DFT results

- tetragonal perovskite BaTiO3, interstitial lithium (Li_i): HSE (remark: the perfect host is probably unstable at 0 K) nearest-neighbour Li–O distance, charge state +1 1.91 angstrom
- HfZrO4 (Cmmm), lithium dopant on a hafnium site (Li_Hf): HSE (remark: this charge state isn't settled) nearest-neighbour Li–O distance, charge state +1 1.87 angstrom, magnitude of the Li displacement from its lattice site for defect charge +1 0.70 angstrom, nearest-neighbour Li–O distance, charge state 0 1.87 angstrom, magnitude of the Li displacement from its lattice site for defect charge 0 0.53 angstrom, nearest-neighbour Li–O distance, charge state -3 2.15 angstrom, magnitude of the Li displacement from its lattice site for defect charge -3 0.07 angstrom
- rhombohedral Pb2ZrTiO6 (R3m), interstitial lithium (Li_i): r²SCAN (remark: this charge state isn't settled) nearest-neighbour Li–O distance, charge state 0 1.98 angstrom
- cubic SrTiO3 (Pm-3m), Li on Ti's site: r²SCAN (remark: this charge state isn't settled) nearest-neighbour Li–O distance, charge state +1 1.82 angstrom, magnitude of the Li displacement from its lattice site for defect charge +1 0.34 angstrom, nearest-neighbour Li–O distance, charge state 0 1.84 angstrom, magnitude of the Li displacement from its lattice site for defect charge 0 0.34 angstrom, nearest-neighbour Li–O distance, charge state -3 2.05 angstrom, magnitude of the Li displacement from its lattice site for defect charge -3 0.00 angstrom
- C-type Sc2O3, lithium dopant on a scandium site (Li_Sc), lattice site of multiplicity 8 and Wyckoff letter a, bonded to 6 O, bond lengths averaging 2.12 Å: DD-RSH-CAM nearest-neighbour Li–O distance, charge state -2 2.21 angstrom, magnitude of the Li displacement from its lattice site for defect charge -2 0.04 angstrom
- α-Ga2O3 (R-3c), lithium dopant on a gallium site (Li_Ga): DD-RSH-CAM (remark: this charge state isn't settled) nearest-neighbour Li–O distance, charge state +4 1.83 angstrom, magnitude of the Li displacement from its lattice site for defect charge +4 0.75 angstrom
- PbZrO3 (Pbam), interstitial Li: r²SCAN (remark: this charge state isn't settled) nearest-neighbour Li–O distance, charge state -1 1.97 angstrom